Computed values

compound  space group  system  method  result
Y-Zn-Al compound Y4ZnAl3  No. 123  -  PET-OMat-S (machine-learned potential)  elastic tensor component C44 64.30 GPa; polycrystalline Poisson's ratio ν (Hill average) 0.271; isotropic aggregate VP 4.899 km/s; transverse elastic wave velocity in the polycrystal 2.746 km/s; Debye temperature derived from elastic moduli 318.7 K
TeS2  R-3m  -3% biaxial strain in the (0001) plane  HSE06+D3  min. optical phonon freq. at Γ (imag. as negative) -32.83 cm⁻¹
CsAgC2 (cesium silver carbide)  No. 123  -  optB88-vdW  E_f 0.2 eV per atom
Zr-Sc-Bi compound ZrSc7Bi4  No. 121  -  r2SCAN  ρ 7.023 g cm⁻³; mean nearest-neighbor separation 3.020 Å; length of lattice vector a 6.085 Å; c-axis length 15.86 Å; average nearest-neighbor distance at the 9-coordinate Bi site 3.085 Å